Computed values

Formula	Symmetry	Method	Energy separation ΔE to the next valence band [eV]
FO₃PSr	P2₁/c	r²SCAN	0.00